Simulation summary

According to HSE06, F at a substitutional site in diamond (carbon) (most stable geometry for each charge state) has a formation energy relative to the unstrained crystal at -1.5% hydrostatic volume strain, defect charge 0 of 306 meV, a formation energy relative to the unstrained crystal at +1.5% hydrostatic volume strain, defect charge 0 of -304 meV, a strain-induced change in formation energy of the defect in charge state 0, most favourable orientation, (001) biaxial strain of -2% of 699 meV, a strain-induced change in formation energy of the defect in charge state 0, most favourable orientation, (001) biaxial strain of +2% of -761 meV, a change in defect formation energy at -1% strain under uniaxial stress along [110] for charge state 0, most favorable orientation of 148 meV and a change in defect formation energy at +1% strain under uniaxial stress along [110] for charge state 0, most favorable orientation of -210 meV.

According to r2SCAN, S at a substitutional site complexed with N at a substitutional site in diamond cubic silicon (charge +1, C3v symmetry, atom: the defect's S, with 3 Si as neighbours) has an on-site IFC along the stiffest principal axis (rest of the lattice fixed) of 9.66 eV/Å², an on-site force constant along the intermediate principal axis (all other atoms fixed) of 9.52 eV/Å² and a minimum principal value of the onsite force-constant tensor Φ$_{ii}$ (all other atoms clamped) of 5.46 eV/Å².

According to ωB97M-V//ωB97X-D3(BJ), H⁺ elimination from ScH$_{2}$⁺ in vacuum to yield ScH (remark: not checked against measurements; a ground state's spin is unsure; spin-contaminated) has a dissociation energy at 0 K of 9.50 eV.

At the rev-vdW-DF2 level, AlI4 adsorbed on Al-terminated Al3Ta(110) (remark: this method missed its lab check; a bond is so stretched that an adsorbate may be little more than its pieces; some starts fell apart, so it may be short-lived) shows a ΔE$_{f}$ (vs. Al(s), HI(g), H$_{2}$(g)) of -6.45 eV.